| crystal | space group | functional | result |
|---|---|---|---|
| Pd3Pb3Bi4(100) slab | P4/m | r²SCAN | surface energy γ 0.54 J/m^2 |
| HfVO4 | C2/m | HSE | calculated energy band gap 2.65 eV |
| Rb2LiGdH6(331) slab | Fm-3m | r²SCAN | surface energy γ 0.31 J/m^2 |
| Sr2AuAs | Fm-3m | r2SCAN+rVV10 | volume per atom 27.0 Å^3/atom |